Simulation summary

Task: estimate the r2SCAN molecular dynamics result for the recoil ejection of SiBr from the surface of H-terminated Si(111) (initially one H per surface Si) with 7.8 H atoms per nm² replaced by Br (kick along the outward normal to the group SiBr as a whole, which has 3 Si-Si bonds to the surface and whose Si lies 2.23 Å below the highest atom, 1.15 nm² cell at 0 K, one trajectory after a recoil of 16.16 eV).
Answer: rise in potential energy 81.03 fs into the simulation 8.33 eV, rise in potential energy 95.47 fs into the simulation 9.07 eV and rise in potential energy 110.36 fs into the simulation 9.12 eV